[PBEsol on HSE06 geometries] ZnO, N-N pair (NO–NO), charge +1, spin 1/2, about C1 symmetry, nucleus: Zn with 3 O at 1.91 to 1.93 Å and 1 N at 2.10 Å, 2.1 Å from the atom with the most spin (remark: this charge is never the stable one): CQ(⁶⁷Zn) = 40.1 MHz, Voronoi spin population of the atom = 0.025 electrons
[DD-PBE0 on HSE06 geometries] InGaZnO4 (P2/m, no. 10), substitutional P on the O site (PO), Ga and Zn ordered in rows, charge +2, spin 1/2, on the O site with 2 Ga and 2 Zn at a mean 2.03 Å, about C1 symmetry, nucleus: Zn with 3 O at 1.83 to 1.99 Å and 1 P at 2.30 Å, 2.3 Å from the atom with the most spin (remark: this charge is never the stable one): CQ(⁶⁷Zn) = -45.9 MHz, Voronoi spin population of the atom = 0.116 electrons